Computed values

formula, space group, theory, cell volume per atom [Å3/atom]
MgHg4, Im-3m, DFT (PBEsol), 26.7